Crystal, Case, Functional, Remark, "Cl vibrational frequency (frozen host, lowest of three modes) [cm⁻¹]", Rigid-host ν_vib(Cl) for the middle of the three modes [cm⁻¹], Highest of the three local vibrational mode (LVM) frequencies of Cl in the frozen host [cm⁻¹]
an extra Cl atom in amorphous Ti42Si8N50, "in one cell, at the highest saddle of the easiest endless path, with nearby atoms Si 2.08, Ti 2.35, Ti 2.67, Ti 2.73 Å away", r²SCAN, "a learned potential made the glass; no mode is imaginary here, as the unstable one also moves the host", 185, 311, 385